Computed values

Calculations on Mg-substituted m-phase HfO2 (P21/c) with a Mg cation fraction of 3.12% and a compensating O-vacancy fraction of 1.56% (epitaxially strained to the (111) plane of the polar phase at -2% biaxial strain, in its own lowest-energy orientation, single Hf31MgO63 SQS) with r²SCAN+rVV10 (remark: the monoclinic phase is strongly distorted) yield a mean Z* of Mg of 2.25 e, a mean Z* of Hf of 5.13 e and a mean Z* of O of -2.56 e.